First-principles data

| crystal | space group | method | result |
|---|---|---|---|
| orthorhombic V-Mo-Cr compound V6Mo5Cr | Cmmm, #65 | r2SCAN | magnetization M 0.00 Bohr magnetons per atom |
| RbNpTiO5 | C2/c | r2SCAN | CBM effective mass 3.90 m₀ |
| tetragonal ruthenium selenide RuSe | P4/nmm, #129 | r2SCAN+rVV10 | bare Drude plasma energy 3.48 eV; lowest of the three principal unscreened plasma energies 1.38 eV; energy of the lowest plasmon mode 22.00 eV; solar energy absorption of an opaque layer 58 %; luminous transmittance of a 10 nm thick film 26 %; bandwidth of hyperbolic dispersion 0.45 eV |
| cubic sodium cerium iridium hydride NaCeIrH6 | F-43m, #216 | r2SCAN | d_NN(Ir–H) 1.70 Å; d_NN(Ce–H) 2.59 Å; d_NN(Na–H) 2.59 Å |
| triclinic lithium bismuth oxide Li4Bi2O5 | P-1, #2 | r2SCAN | d_NN(Li–O) 1.93 Å; d_NN(Bi–O) 2.04 Å |
| orthorhombic nickel phosphide NiP | Pbca, #61 | r2SCAN | electric field gradient (EFG) V_zz at nickel nuclei 3.76 ×10²¹ V/m²; η of the EFG at Ni 0.68; modulus of the nickel nuclear quadrupole coupling e²Qq/h 14.7 MHz; highest pure quadrupole resonance frequency of nickel 7.91 MHz; electric field gradient (EFG) V_zz at phosphorus nuclei 5.75 ×10²¹ V/m²; η of the EFG at P 0.50 |
| RbAgSnBr4 | P21/m | r2SCAN+rVV10 | ⟨q_Bader⟩(Rb) 0.85 e; ⟨q_Bader⟩(Ag) 0.44 e; ⟨q_Bader⟩(Sn) 1.19 e; ⟨q_Bader⟩(Br) -0.62 e |
| rhombohedral lead bismuth cadmium oxide PbBi2CdO6 | R3, #146 | r2SCAN | formation energy relative to the convex hull 23 meV atom⁻¹; cohesive energy 3.73 eV/atom; mass per unit volume 9.06 g cm⁻³; E_form (SOC) -1.063 eV/atom |
| MoP2O8 | P21212 | r2SCAN | r2SCAN band gap without spin-orbit coupling 3.98 eV |
| Na4LiReO6 | C2/m | r2SCAN | modulus of the rhenium nuclear quadrupole coupling e²Qq/h 717 MHz; highest pure quadrupole resonance frequency of rhenium 204 MHz |
| TaNiPt14 | P4/mmm | r2SCAN | magnetization M 0.00 Bohr magnetons per atom |
| tetragonal hafnium niobium nitride Hf4NbN5 | I4/m, #87 | r2SCAN | heat of formation -1.75 eV/atom |
| tetragonal cobalt hafnium nitride CoHf2N2 | I4/mmm, #139 | r2SCAN | unsigned on-site spin magnetic moment (Co, w/ SOC) 1.02 μ_B; net μ_spin (SOC) 0.80 μB per formula unit |
| LaAu2 | P6/mmm | r2SCAN | elastic stiffness constant C11 141 GPa; elastic stiffness constant C12 125 GPa; elastic stiffness constant C13 54.1 GPa; elastic stiffness constant C33 82.2 GPa; elastic stiffness constant C44 18.3 GPa |
| monoclinic plutonium fluoride Pu2F5 | C2/c, #15 | r2SCAN | calculated band gap E_g 0.58 eV |
| orthorhombic Gd-Pt compound Gd3Pt | Pnma, #62 | r2SCAN | plasma frequency 1.59 eV; √⟨v_F²⟩ 1.87 ×10⁵ m/s; interconnect figure of merit ρλ 40.0 ×10⁻¹⁶ Ω m²; lowest Drude plasma frequency 1.52 eV; maximum plasma frequency 1.71 eV; product of bulk resistivity and mean free path (ρ_0λ) along the optimal axis 35.4 ×10⁻¹⁶ Ω m² |
| monoclinic lanthanum cobalt rhodium oxide La2CoRhO6 | C2/m, #12 | r2SCAN+U | ⟨V_Bader⟩(La) 17.7 Å3; ⟨V_Bader⟩(Co) 8.2 Å3; ⟨V_Bader⟩(Rh) 10.6 Å3; ⟨V_Bader⟩(O) 11.5 Å3 |
| rhombohedral Mg-Ag-Zn compound Mg2AgZn3 | R-3m, #166 | r2SCAN | bulk modulus B 80 GPa |
| C15 Laves phase GdRu2 | Fd-3m, #227 | r2SCAN | d_NN(Ru–Ru) 2.68 Å; d_NN(Gd–Ru) 3.14 Å |
| YCu4 | I4/mmm | r2SCAN | modulus of rigidity 15.3 GPa; Young modulus 43.8 GPa; transverse contraction ratio 0.43; mass per unit volume 7.49 g cm⁻³; K 110 GPa; universal anisotropy factor A_U 17 |
| monoclinic C3H7NO2S | P21/c, #14 | r2SCAN+rVV10 | N 2p electron count per atom (filled states) 3.9; occupied N 2p band centre relative to the VBM -6.78 eV; S 3p electron count per atom (filled states) 4.3; occupied S 3p band centre relative to the VBM -2.16 eV |
| La2Ag3Al5 | P-4m2 | r2SCAN | cell volume per atom 21.6 Å³/atom |
| Sn4SbTe2S | P2/m | r2SCAN+rVV10 | heat of formation -0.21 eV/atom |
| monoclinic InLiSeTe | Cc, #9 | r2SCAN+rVV10 | occupied Te 5p band centre relative to the VBM -1.54 eV; Se 4p electron count per atom (filled states) 4.8; occupied Se 4p band centre relative to the VBM -2.06 eV |
| Ca5In2P6 | Pbam | r2SCAN | ⟨V_Bader⟩(Ca) 14.0 Å3; ⟨V_Bader⟩(In) 20.7 Å3; ⟨V_Bader⟩(P) 32.2 Å3 |
| monoclinic S4Sb2Sr | P21/c, #14 | r2SCAN+rVV10 shifted to the HSE06 gap | RI at 589 nm (34° from the c axis) 3.12; RI at 589 nm (along b) 3.25; 589 nm refractive index along an indicatrix axis inclined at 24° to a 3.71 |
| Ti2Pd8P | Immm | r2SCAN | R at λ = 450 nm 56 %; R at λ = 550 nm 58 %; R at λ = 633 nm 58 %; R at λ = 650 nm 58 % |
| triclinic barium iron oxide Ba2Fe3O8 | P-1, #2 | r2SCAN+U | bulk modulus B 91 GPa |
| orthorhombic uranium zirconium fluoride UZr2F11 | Ibam, #72 | HSE06 | maximum absolute site-projected moment within U spheres 2.55 μ_B |
| Sc2ON | C2/c | r2SCAN | elastic stiffness constant C11 394 GPa; elastic stiffness constant C12 115 GPa; elastic stiffness constant C13 95.2 GPa; elastic stiffness constant C22 400 GPa; elastic stiffness constant C23 94.2 GPa; elastic stiffness constant C33 401 GPa |
| trigonal cesium potassium rhodium chloride CsKRhCl6 | P312, #149 | r2SCAN+rVV10 | magnetization M 0.00 Bohr magnetons per atom |
| tetragonal palladium molybdenum oxide Pd2MoO6 | P42/mnm, #136 | r2SCAN | ⟨V_Bader⟩(Pd) 11.7 Å3; ⟨V_Bader⟩(Mo) 9.1 Å3; ⟨V_Bader⟩(O) 11.3 Å3 |